orthorhombic aluminium tantalate (space group #65) was studied in PBEsol (remark: without LO-TO splitting), where its highest Γ-point phonon frequency equals 838 cm-1.
orthorhombic AsAuCa (space group #36) was studied in BEEF-vdW, where its volume equals 24 Å^3/atom.